monoclinic intermetallic TaNbWRu₃ in #6; HSE12; calculated E_gap 0.00 eV
monoclinic C3 Lu2 N6 in #12; AM05; calculated E_gap 2.42 eV
monoclinic Al1 Cu1 S1 Se1 in #9; SevenNet-0 (machine-learned potential); V/N 20.4 Å3/atom
SbTe in I4/mmm; rVV10 (remark: without LO-TO splitting); ω_max(Γ) 130 cm-1
tetragonal magnesium zinc oxide Mg₆ZnO₇ in #139, +2.4% isotropic strain within the (110) plane; rigid-ion Morse (force field); strain-induced change in total energy 9.972 meV/atom; mean in-plane stress (negative in compression) 6.606 GPa
orthorhombic strontium palladium antimonide SrPdSb in #63; HSE06 hybrid DFT; calculated E_gap 0.00 eV
orthorhombic Be1 Cd3 Se1 Te3 in #25; PET-OMAD-S (machine-learned potential); softest optical mode frequency at q = 0 (negative if unstable) 35.33 cm-1
cubic I1 K2 O6 Y1 in #225, +2% isotropic strain within the (001) plane; HSE06 hybrid DFT; calculated minimum vertical band gap 4.150 eV; strain-induced change in total energy 9.579 meV/atom; mean in-plane stress (negative in compression) 5.233 GPa
TiGeSi in F222; LDA (VWN); mean density of states in a window of roughly ±0.2 eV centred on EF 0.378 states/eV per atom
monoclinic Cl1 In1 S2 Sr1 in #12; PET-MAD-S 1.6 (machine-learned potential); softest optical mode frequency at q = 0 (negative if unstable) 18.06 cm-1
orthorhombic intermetallic Y₂RhAgAl₄ in #38; PET-OMAD-S (machine-learned potential); G_VRH 44.71 GPa; Young's modulus (Voigt–Reuss–Hill average) 114.8 GPa; VRH Poisson's ratio 0.284; longitudinal wave speed cL in a polycrystal 5.184 km/s; vt (polycrystal) 2.848 km/s; θD from elastic constants 356.1 K
D019 Ti₃In; DFT (PBEsol); intrinsic resistivity at 300 K 69.6 μΩ cm